| crystal | space group | system | theory | remark | result | observed |
|---|---|---|---|---|---|---|
| Br₄KSc | Cmmm, orthorhombic | (010) facet, 21.2 Å film | GGA-PBEsol | - | theoretical energy gap 2.26 eV | - |
| Zn6S2Se3Te | P3m1 | neutral Se-on-S antisite (site 2 of 2), 36-atom cell | HSE06@PBE | - | theoretical E_LUMO − E_HOMO 1.264 eV | - |
| BiNaY | I4/mmm, tetragonal | (100) facet, 9.6 Å film | GGA-PBE | - | electronic DOS in a window of about ±0.2 eV centered on the Fermi energy 0.786 states/eV per atom | - |
| CaAl2Si2-type As₂BaCd₂ | P3̄m1, trigonal | - | PET-OMat-S (machine-learned potential) | - | volume per atom 28.5 Å³/atom | - |
| wurtzite AlN | P63mc | (10-10) surface, 16.1 Å film | LDA | - | theoretical direct band gap 2.916 eV | bulk AlN (2H, P63mc): band gap = 6.2 eV (direct) |
| Au₂Cu₅Pd | P4/mmm, tetragonal | Ag(Au) defect (next to 8 Cu and 4 Pd), 1 in 8 | LDA | - | electronic DOS in a window of about ±0.4 eV centered on the Fermi energy 0.279 states/eV per atom | - |
| ClHfI₅Rb₂ | I4mm, tetragonal | - | r²SCAN+D3(BJ)-ATM | doubtful: it includes the strain energy of another functional's geometry | E_f -1.74 eV/atom | - |
| AuGaLi₂ | F4̄3m, cubic | (110) facet, 4.4 Å film | r²SCAN | - | theoretical energy gap 0.00 eV | - |
| AuO₂Rb | Cmcm, orthorhombic | (100) facet, 7.1 Å film | GGA-PBEsol | - | avg. NN distance rNN 2.177 Å; extent of the slab's atomic coordinates along the surface normal 4.626 Å; minimum nearest-neighbour distance 2.004 Å | - |
| CGeSi₂ | Pmn2₁, orthorhombic | (100) facet, 10.2 Å film | PET-OMat-S (machine-learned potential) | - | E_surf 0.97 J/m² | - |
| B2 CoFe | Pm3̄m, cubic | (110) facet, 6.0 Å film | PET-OMat-S (machine-learned potential) | - | E_surf 2.35 J/m² | - |
| Sb₂SeTe₂ | R3m, rhombohedral | isolated sheet, 1 layer | PBE+D3(BJ) | - | avg. NN distance rNN 2.947 Å; thickness t measured between outermost atomic centres 7.286 Å; length of lattice vector a 4.159 Å | - |
| CHf₂N₃Ta₂ | P6̄m2, hexagonal | W(Hf) defect, 1 in 8 | GGA-PBE | - | electronic DOS in a window of about ±0.4 eV centered on the Fermi energy 0.325 states/eV per atom | - |
| ordered Ta₀.₅Nb₀.₅C | C2/m, monoclinic | (010) facet, 6.3 Å film | r²SCAN | - | work function 4.04 eV | - |
| GePdPt | Cm, monoclinic | As(Ge) defect (next to 4 Pd and 5 Pt), 1 in 9 | LDA | doubtful: it includes the strain energy of another functional's geometry | substitutional energy 0.66 eV | - |
| Fe₄Ni₇Pt₅ | Cmm2, orthorhombic | - | r²SCAN+rVV10 | doubtful: it includes the strain energy of another functional's geometry | E_f -0.23 eV/atom | - |